DFT results

According to DFT (LDA), the (010) surface of Na3SbS4 (space group C2) has a surface energy σ of 0.3 J/m².

At the r2SCAN+rVV10 level, the (010) surface of orthorhombic Lu3Pd (space group Pnma, No. 62) shows a surface energy σ of 1.4 J/m².

According to DFT (r2SCAN), the (010) surface of CaBiZnVO6 (space group Ama2) (remark: perhaps lowered by a distortion) has a surface energy σ of 0.7 J/m².

According to DFT (r2SCAN), the (100) surface of LuPd7 (space group Fm-3m) has a surface energy σ of 1.7 J/m².

According to DFT (r2SCAN), the (111) surface of fcc mercury has a surface energy σ of 0.2 J/m².

According to DFT (r2SCAN), the (111) surface of cubic Hf3Pt (space group Pm-3n, No. 223) has a surface energy σ of 1.8 J/m².

At the DFT (r2SCAN) level, the (2-1-12) surface of K2Sc6Se9 (space group P-31m) shows a surface energy σ of 0.4 J/m².

According to DFT (r2SCAN), the (110) surface of tetragonal calcium indate (CaIn2O4) (space group P4_122, No. 91) has a surface energy σ of 1.1 J/m².

According to DFT (r2SCAN), the (100) surface of cadmium chromium selenide spinel has a surface energy σ of 0.7 J/m².

At the DFT (r2SCAN) level, the (20-21) surface of hexagonal YSc2 (space group P6/mmm, No. 191) shows a surface energy σ of 1.1 J/m².

According to DFT (r2SCAN), the (101) surface of orthorhombic Ta17SbN30 (space group Amm2, No. 38) has a surface energy σ of 1.6 J/m².

At the DFT (r2SCAN) level, the (331) surface of cubic PaIrSi (space group F-43m, No. 216) (remark: may be polar) shows a surface energy σ of 1.5 J/m².

According to DFT (r2SCAN), the (11-20) surface of Zr2WOs3 (space group R-3m) has a surface energy σ of 2.9 J/m².

According to r2SCAN+rVV10, the (12-32) surface of rhombohedral Zr6SiBr12 (space group R-3, No. 148) (remark: perhaps lowered by a distortion) has a surface energy σ of 0.3 J/m².

According to DFT (r2SCAN), the (010) surface of K2SiO3 (space group Cmce) has a surface energy σ of 0.2 J/m².

According to r2SCAN+U, the (110) surface of CdNiSi2O6 (space group C2/c) has a surface energy σ of 1.0 J/m².